First-principles data

## BaLaPd2Ga2 (#164)
HSE06 results
calculated band gap: 0.00 eV

## copper sesquioxide (#43), (110) slab, t_film = 7.5 Å
r²SCAN+rVV10 results
surface energy: 1.50 J/m2

## InGaAl3As5 (#8), neutral arsenic-site vacancy (site 2 of 5), calculated in a cell of 30 atoms
RS-DDH results
calculated gap between filled and empty levels: 0.000 eV

## K2CdGeSe4 (#121), (001) slab, t_film = 13.6 Å
HSE06 results
ionization energy: 5.83 eV